First-principles data

| Formula | Symmetry | Case | Theory | Remark | Result |
|---|---|---|---|---|---|
| SrCa3Hf4O12 | Pm | Nb on Hf's site, site 2c at 0.49 0.25 0.96 | r2SCAN with HSE06 band edges | further charges may be stable | no. of unpaired electrons for defect charge +1 0.00; no. of unpaired electrons for defect charge 0 1; no. of unpaired electrons for defect charge -1 2; no. of unpaired electrons for defect charge -2 3 |
| BeGeN₂ | No. 33 | Cr at the Ge position | r2SCAN with HSE06 band edges | - | no. of unpaired electrons for defect charge +2 0.00; no. of unpaired electrons for defect charge +1 1; no. of unpaired electrons for defect charge 0 2; no. of unpaired electrons for defect charge -1 3; no. of unpaired electrons for defect charge -2 4 |
| MgGe₂O₅ | No. 2 | Cr at the Mg position | r2SCAN with HSE06 band edges | further charges may be stable | no. of unpaired electrons for defect charge +3 1; no. of unpaired electrons for defect charge +2 2; no. of unpaired electrons for defect charge +1 3; no. of unpaired electrons for defect charge 0 4 |
| Al₂Te₅ | No. 12 | Sb at the Te position, site 2a at 0 0 0 | r2SCAN+rVV10 with HSE06 band edges | - | no. of unpaired electrons for defect charge +1 0.00; no. of unpaired electrons for defect charge 0 1; no. of unpaired electrons for defect charge -1 0.00 |
| 2H delafossite CuAlO₂ | - | antisite Cu on the Al sublattice | r2SCAN with HSE06 band edges | further charges may be stable | no. of unpaired electrons for defect charge 0 2; no. of unpaired electrons for defect charge -1 1; no. of unpaired electrons for defect charge -2 0.00 |
| Sc₆TeO₁₂ | No. 148 | C at the O position, site 18f at 0.03 0.19 0.88 | r2SCAN with HSE06 band edges | - | no. of unpaired electrons for defect charge +4 0.00; no. of unpaired electrons for defect charge +3 1; no. of unpaired electrons for defect charge +2 0.00; no. of unpaired electrons for defect charge +1 1; no. of unpaired electrons for defect charge 0 0.00; no. of unpaired electrons for defect charge -1 1 |
| BaHf₂O₅ | No. 12 | Mn at the Hf position, site 4i at 0.46 0 0.29 | r2SCAN with HSE06 band edges | further charges may be stable | no. of unpaired electrons for defect charge +2 1; no. of unpaired electrons for defect charge 0 3; no. of unpaired electrons for defect charge -1 4; no. of unpaired electrons for defect charge -2 5 |
| Li₄GeO₄ | No. 63 | F at the O position, site 8f at 0 0.2 0.51 | r2SCAN with HSE06 band edges | - | no. of unpaired electrons for defect charge +1 0.00; no. of unpaired electrons for defect charge 0 1; no. of unpaired electrons for defect charge -1 0.00 |
| NaBa3TaO6 | R-3c | Ti on Ta's site | r2SCAN with HSE06 band edges | - | no. of unpaired electrons for defect charge +1 0.00; no. of unpaired electrons for defect charge 0 1; no. of unpaired electrons for defect charge -1 0.00 |
| Ba₄RhSbO₈ | No. 65 | antisite Rh on the Sb sublattice | r2SCAN with HSE06 band edges | further charges may be stable | no. of unpaired electrons for defect charge 0 2; no. of unpaired electrons for defect charge -1 1; no. of unpaired electrons for defect charge -2 0.00 |
| InAlO₃ | No. 194 | In vacancy | r2SCAN with HSE06 band edges | - | no. of unpaired electrons for defect charge -2 1; no. of unpaired electrons for defect charge -3 0.00 |
| 2H-CuScO₂ | No. 194 | Sc self-interstitial | r2SCAN with HSE06 band edges | further charges may be stable | no. of unpaired electrons for defect charge +3 0.00; no. of unpaired electrons for defect charge +2 1; no. of unpaired electrons for defect charge +1 0.00; no. of unpaired electrons for defect charge -1 0.00; no. of unpaired electrons for defect charge -3 0.00 |